electron-induced loss of a singly charged chlorine cation from gas-phase NClBr2 leaving neutral NBr2 and 2 free electrons
functional: CCSD(T)//ωB97X-D3(BJ)
remark: not checked against measurements
thermochemical threshold energy at 0 K: 14.49 eV

clean (111) surface of copper, C atom (bonded to 2 H and 2 C; one of 2 alike) of intact adsorbed BuOH, adsorbate coverage of 1.14 per nm²
functional: r2SCAN on r2SCAN+rVV10 geometries
Bader charge of C (ground state): 0.06 e
range of the initial-state C 1s shifts over the like atoms (highest less lowest): 0.22 eV

an extra Na atom in phosphosilicate glass with one P to eight Si, charge +1, mean over cells
functional: r2SCAN+rVV10 on r2SCAN geometries
remark: not checked against measurements; the glass is a bond-switching model
barrier to migrate 10 Å from its lowest site: 0.92 eV

an extra La atom in organosilicate glass (SiCOH) with CH2 as a quarter of its bridges, charge +1, mean over cells' lowest sites
functional: r²SCAN
remark: the glass is a bond-switching model
Bader charge of La: 2.10 e
net spin moment: 0 μB

amorphous In-Ga-Zn-O (In:Ga:Zn = 1:1:2), Zn atom (bonded to 4 O; 3.71 Å from the defect) at interstitial H (charge +1; as a hydroxyl; nearest metals Zn at 2.2 Å, Zn at 2.4 Å, Zn at 2.5 Å, Ga at 2.5 Å and In at 2.7 Å)
functional: HSE06 on r2SCAN geometries
remark: such values missed their lab check; a learned potential made the glass
quadrupole coupling C_Q of ⁶⁷Zn: 8.9 MHz

gaseous Hhfac⁻, doublet, anion of: hexafluoroacetylacetone (enol)
functional: ωB97X-D3(BJ)
Hirshfeld spin population on the CH group: -0.05
Hirshfeld spin population on the O atom that bears no H: 0.23

Te-doped 4H-SiC (P6₃mc, 3.0×10²¹ cm⁻³, 6.25% of C sites substituted), charge-neutral periodic doping, hexagonal site bonded to 4 silicon atoms, cell fixed to the undoped r2SCAN lattice, dopant site symmetry 3m, no spin-orbit interaction
functional: r²SCAN
remark: not checked against measurements; another form is close in energy, and other methods may prefer it; the valence band edge is ill-defined
shift on doping of the lowest level into which the valence band edge splits: -0.433 eV
spectral weight of the lowest level into which the valence band edge splits: 57 %
shift on doping of the second-lowest level into which the valence band edge splits: 1.086 eV
spectral weight of the second-lowest level into which the valence band edge splits: 34 %

a-Al2O3 with OH coverage of 7.2 nm⁻², surface O atom (bonded to 2 H and Al; 0.1 Å below the adsorbate-free surface's top heavy atom) beside intact adsorbed MoF6, adsorbate coverage of 0.90 per nm²
functional: r2SCAN+rVV10
remark: one small patch, and a learned potential made the glass; the surface is metastable, as it has a lower form; includes a rearrangement of the slab; at best metastable, as a reacted form is lower; a bond of the surface opens
bond length O-H: 0.96 Å
bond length O-Al: 1.97 Å

gaseous CuBr
functional: PBE0-D3(BJ)
Cu-Br distance (centre to ligand): 2.176 Å
intrinsic atomic orbital charge on the central Cu: 0.55 e
Bader charge on the central Cu: 0.49 e

gaseous Pt(C2H4)(CO)3, name: tricarbonyl(ethylene)platinum
functional: ωB97M-V//ωB97X-D3(BJ)
change in the cation's energy on relaxing from the neutral's geometry: -0.88 eV

Ge(110) with H termination away from the reaction site, reaction AsH3(g) → AsH2* + H* (dissociative adsorption) at two bonded surface atoms (bare Ge and bare Ge), A = 1.36 nm² per surface cell
functional: rev-vdW-DF2//r2SCAN+rVV10
remark: not checked against measurements
adsorption energy before reaction (negative if bound): -0.48 eV
reaction energy (from the separated reactants to the product): -1.40 eV

thermal ALD of iridium on (111)-oriented iridium by sequential exposure to Ir(C2H4)2(acetylacetonate) and HCOOH, doses: 10 Pa for 2 s then 100 Pa for 10 s, with 5 s purges, acac: acetylacetonate
functional: a mean-field microkinetic model on optB88-vdW//rev-vdW-DF2 (worse than guessing on published processes)
remark: this model missed its lab check; the model has no sink for the precursor's carbon, so any that stays limits growth; no growth of Ir, with solid C favoured; that may be false, as this functional puts deposition too far uphill
net Ir growth per cycle (200 °C): 0.098 atoms/nm²

gaseous CF2ClI, name: chlorodifluoroiodomethane
functional: CCSD(T)//ωB97X-D3(BJ)
vertical ionization energy: 10.24 eV
adiabatic ionization energy: 10.10 eV

Si(111) with singly terminated top-layer atoms (2.6 per nm² carrying F instead of H, any others keeping H), recoil ejection of F from the surface, outermost F atom with 1 F-Si bond to the surface, recoil along the outward surface normal, 1.15 nm² cell, 0 K
functional: r²SCAN
remark: this method missed its lab check on differences between elements' cohesive energies
frozen-atom removal energy (to take neutral F far away with every atom frozen): 5.81 eV

CdI2-type hafnium disulfide, Sc incorporated on the Hf sublattice (ScHf)
functional: HSE
distance from the Sc atom to its nearest neighbour, S (charge -1): 2.56 Å
displacement of the Sc atom from the lattice site (charge -1): 0.00 Å

a-InGaZnO4 at a low density of 5.24 g/cm³, O atom (bonded to 1 In, 1 Ga and 2 Zn; 3.61 Å from the defect) at interstitial H (charge +1; as a hydroxyl; nearest metals Ga at 2.5 Å, Zn at 2.7 Å, In at 2.9 Å, Ga at 3.0 Å and In at 3.0 Å)
functional: r²SCAN
remark: such values missed their lab check; a learned potential made the glass
quadrupole coupling C_Q of ¹⁷O: -3.49 MHz
field-gradient asymmetry η: 0.80

the gas-phase dissociative electron attachment e⁻ + FeH(CO) → Fe(CO) + H⁻
functional: r2SCAN-D4//ωB97X-D3(BJ)
remark: not checked against measurements; a ground state's spin is unsure
thermochemical threshold energy at 0 K: 2.43 eV

reactant-side complex along the gas-phase abstraction path from ZrCl4 + SiCl3 to ZrCl3 + SiCl4, total electron spin 1/2
functional: ωB97M-V//ωB97X-D3(BJ)
remark: not checked against measurements
enthalpy at 298 K relative to the separated reactants: -18.3 kJ/mol

non-crystalline SiCN hydrogenated to 39 at.% H (cell formula Si36N22C28H54), one HCl molecule, most stable location in one simulation box, center-to-nearest-atom distance in undisturbed glass: 2.27 Å, shortest contact: H···C 2.06 Å
functional: r2SCAN+rVV10
remark: not checked against measurements; the glass is a bond-switching model; for the intact gas, which may also react with the glass
solution energy (from the free gas, negative if bound): -0.39 eV
zero-point correction to the solution energy: 0.05 eV

reaction Ru(cymene)(chd)(g) + 43/2 O2(g) → Ru(s) + 16 CO2(g) + 11 H2O(g), chd: 1,3-cyclohexadiene, cymene: p-cymene
functional: rev-vdW-DF2
remark: this method missed its lab check, putting depositions too far uphill
electronic reaction energy: -88.43 eV
reaction free energy with each gas at 1 bar (200 °C): -90.76 eV
reaction free energy with each gas at 1 bar (300 °C): -91.35 eV
reaction free energy with each gas at 1 bar (400 °C): -91.94 eV

gaseous HfCl2(OiPr), name: dichloro(isopropoxo)hafnium
functional: ωB97M-V//ωB97X-D3(BJ)
Hf 5d share of the extra electron's orbital in the relaxed anion: 48 %
Hf 6s share of the extra electron's orbital in the relaxed anion: 44 %
share of the extra electron's orbital in the relaxed anion that lies outside the free atoms' occupied shells: 6 %
root-mean-square radius of the extra electron's orbital in the relaxed anion: 2.1 Å

β-silicon nitride, vacancy on the N sublattice (VN), charge +2, spin 1/2, on the N site with 3 Si at a mean 1.73 Å, about Cs symmetry, nucleus: Si with 3 N at 1.68 Å, 3.49 Å from the atom with the most spin
functional: PBEsol on HSE06 geometries
remark: this charge is never the stable one
net spin on the atom (in its Voronoi cell): 0.193 electrons

Mo(HBr)NBr2/β-Mo2N(001) (mixed Mo/N termination)
functional: RPBE//rev-vdW-DF2
remark: the same calculation in rev-vdW-DF2 missed its lab check; a bond is so stretched that an adsorbate may be little more than its pieces; some starts fell apart, so it may be short-lived
formation energy (against Mo(s), HBr(g), NH3(g) and H2(g)): -1.87 eV

aqueous conversion of [Mn(C3H4N2)(H2O)5]²⁺ (octahedral, sextet, ligand bound by 1 ring N, protonated at ring N) to [Mn(C3H4N2)(H2O)4]²⁺ (trigonal bipyramidal, sextet, ligand bound by 1 ring N, protonated at ring N), balanced by liquid water; ligand, in any protonation state: imidazole
functional: PBE0-D3(BJ)/SMD//B3LYP-D4 with no outer waters
remark: not checked against measurements
standard Gibbs energy change at 25 °C: 6.8 kJ/mol

MoCl/Mo(321) adsorption system
functional: optB88-vdW//rev-vdW-DF2
remark: the same calculation in rev-vdW-DF2 missed its lab check; some starts fell apart, so it may be short-lived
formation energy (against Mo(s), HCl(g) and H2(g)): -1.88 eV

germanium–barium neutral-atom pair in isolation, lowest-lying electronic state obtained
functional: scalar-relativistic r2SCAN
highest occupied orbital energy (1.3 Å apart): -3.98 eV
highest occupied orbital energy (1.4 Å apart): -3.94 eV
highest occupied orbital energy (1.5 Å apart): -3.86 eV
highest occupied orbital energy (1.6 Å apart): -3.75 eV
highest occupied orbital energy (1.8 Å apart): -3.51 eV
highest occupied orbital energy (2 Å apart): -3.27 eV

electron-induced loss of a singly charged oxygen cation from gas-phase IrO(OH) leaving neutral Ir(OH) and 2 free electrons
functional: r2SCAN-D4//ωB97X-D3(BJ)
remark: not checked against measurements; includes a large, rough spin-orbit shift
thermochemical threshold energy at 0 K: 19.78 eV

single Al adatom on freestanding graphene with one C vacancy, lattice expanded 4% in both in-plane directions
functional: HSE06+rVV10 on r2SCAN+rVV10 geometries
remark: the same calculation in r2SCAN+rVV10 missed its lab check
binding energy (at its deepest site, against the free atom, positive if bound): 7.47 eV
energy relative to the free atom (at the transition state for passing through): -7.47 eV
energy relative to an adatom on the pristine sheet (at its deepest site): -6.01 eV
energy relative to an adatom on the pristine sheet (at the transition state for passing through): -6.01 eV

amorphous ternary oxide containing indium and gallium in a mole ratio of 2 to 1, O atom (bonded to 4 In at 2.13 to 2.25 Å), undefected host, quenched structure no. 2
functional: HSE06 on r2SCAN geometries
remark: such values missed their lab check; a learned potential made the glass
quadrupole coupling C_Q of ¹⁷O: -2.46 MHz

α-cristobalite SiO2(101) with 4.9 single silanols per nm², etch step (*O)3Zr(OH) + HF(g) + H2O(g) → (*O)3ZrF + H2O(g) + H2O(g) (HF replacing OH, with H2O as the proton's relay; Zr in place of the reacting Si atom), 1.63 nm² cell
functional: r2SCAN+rVV10
remark: a lower adsorbed state, with the proton already passed, may exist
zero-point correction to the co-adsorption energy of both molecules before reaction: 0.19 eV

reaction NiCl2(g) → Ni(s) + Cl2(g)
functional: RPBE//rev-vdW-DF2
remark: this method missed its lab check, putting depositions too far uphill
electronic reaction energy: 0.85 eV
reaction free energy with each gas at 1 bar (200 °C): 1.04 eV
reaction free energy with each gas at 1 bar (300 °C): 1.08 eV
reaction free energy with each gas at 1 bar (400 °C): 1.12 eV

Mn_5 cluster supported on a WS2 monolayer, unreacted adsorbed state
functional: GGA-PBEsol
remark: the same calculation in r2SCAN+rVV10 missed its lab check; the flat form isn't level
energy of the heaped or upright form less the flat-lying form: -1.13 eV